DFT results

When V₂FeAu [P4/mmm] (at 16 GPa) is calculated with PET-OMat-S (machine-learned potential), the volume is 12.9 A^3/atom. When Pb₅Ge₂Si₅ [Pmm2] is calculated with PET-MAD-S 1.6 (machine-learned potential), the volume is 28.8 A^3/atom. We ran DFT-r2SCAN on YScAlN₃ [Imm2] and found that its volume is 11.6 A^3/atom. When antiperovskite Cr₃PtN (AFM, alternating (111) planes) is calculated with DFT-PBE, the volume is 11.5 A^3/atom.